Simulation summary

Task: estimate the r2SCAN result for orthorhombic Au2ZnSiS4 [Pmn21] (remark: without LO-TO splitting).
Answer: ω_max(Γ) 515 cm-1

Q: What does SevenNet-0 (machine-learned potential) give for rhombohedral ordered In0.25Al0.75P0.5As0.5 [R3m] (+1% biaxial strain in the (0001) plane)?
A: The volume is 24 Å³ per atom.

Q: What does CHGNet 0.3.0 (machine-learned potential) give for Ga4BAs5 [I-4m2] (+2% uniaxial strain along [100])?
A: The volume is 21 Å³ per atom.

Task: estimate the PBEsol result for tetragonal Pd2PtMg3 [P4/mmm].
Answer: ΔE_f -0.7 eV per atom

Task: estimate the r2SCAN result for tetragonal NiLaCa2Sr [P4/mmm].
Answer: volume 36 Å³ per atom

Q: What does LDA give for CuPt-ordered GaAs0.5Sb0.5 (-1.5% biaxial strain in the (0001) plane)?
A: The density of electronic states g(E) within roughly 0.2 eV on either side of the Fermi level is 0.022 states/eV per atom, the E(ε) − E(0) is 5.048 meV atom⁻¹ and the mean biaxial stress (tension positive) is -2.225 GPa.

Q: What does LDA give for orthorhombic NiZnSrSi2N [F222] (remark: doubtful: it includes the strain energy of another functional's geometry)?
A: The mixing energy relative to SrNi2Si2N and SrZn2Si2N in the I4/mmm structure is 16.6 meV atom⁻¹.

Q: What does BEEF-vdW give for tetragonal In3Ta [I4/mmm] (remark: without LO-TO splitting)?
A: The ω_max(Γ) is 157 cm-1.

Q: What does SOGGA11 give for tetragonal AlIr2ZrCa [I-4m2]?
A: The density of electronic states g(E) within roughly 0.2 eV on either side of the Fermi level is 0.516 states/eV per atom.

Task: estimate the r2SCAN+D4 result for CuC4N2H4Cl2 [C2/m] (at 6 GPa).
Answer: net spin moment 0.1 μB per atom

Task: estimate the MACE-MPA-0 (machine-learned potential) result for Cd2La2CuAgP4 [Cm] (on the lattice of Mg2La2CuAgP4) (remark: without LO-TO splitting).
Answer: ω_max(Γ) 309 cm-1

Q: What does r2SCAN give for trigonal Pd2TaP2 [P-3m1] (on the lattice of ZrPd2P2)?
A: The density of electronic states g(E) within roughly 0.2 eV on either side of the Fermi level is 0.495 states/eV per atom, the direction-averaged ω_p is 4.779 eV, the ħω_p,ab is 4.629 eV, the ħω_p,c is 5.064 eV, the ρ × λ (directional average) is 12.36 10⁻¹⁶ Ω m² and the ab-plane ρ × λ is 12.90 10⁻¹⁶ Ω m².